gaseous AlCl(PH3), name: chloro(phosphine)aluminium
functional: binary-encounter-Bethe (BEB) theory on G0W0 levels//ωB97X-D3(BJ)
remark: not checked against measurements
total electron impact ionisation cross-section at 10 eV: 0.488 Å²
total electron impact ionisation cross-section at 12 eV: 1.37 Å²
total electron impact ionisation cross-section at 15 eV: 3.43 Å²
total electron impact ionisation cross-section at 20 eV: 6.72 Å²
total electron impact ionisation cross-section at 30 eV: 10.5 Å²
total electron impact ionisation cross-section at 50 eV: 12.6 Å²